Simulation summary

| compound | case | functional | remark | result |
|---|---|---|---|---|
| reaction Ru(C6H6)(chd)* → Ru(cyclo[CCHCHCHCHCH])(chd)* + H* on Ru(0001) precovered with 3.8 NH per nm² | 1.59 nm² cell, chd: 1,3-cyclohexadiene | harmonic transition-state theory on r2SCAN+rVV10//rev-vdW-DF2 | the same calculation in rev-vdW-DF2 missed its lab check on clean surfaces' barriers; may be too fast, as any rise to the separated fragments isn't counted | log10 of the forward rate constant in s⁻¹ (200 °C) 5.2; log10 of the forward rate constant in s⁻¹ (300 °C) 6.6; log10 of the forward rate constant in s⁻¹ (400 °C) 7.6 |
| loss of one H atom from adsorbed SiH(CH3)2 to the Mo(110) surface, leaving Si(CH3)2* and H* | - | harmonic transition-state theory on optB88-vdW//rev-vdW-DF2 | the same calculation in rev-vdW-DF2 missed its lab check on barriers | log10 of the forward rate constant in s⁻¹ (200 °C) 12.2; log10 of the forward rate constant in s⁻¹ (300 °C) 12.4; log10 of the forward rate constant in s⁻¹ (400 °C) 12.6; log10 of the backward rate constant in s⁻¹ (300 °C, per site at unit coverages) 10.9 |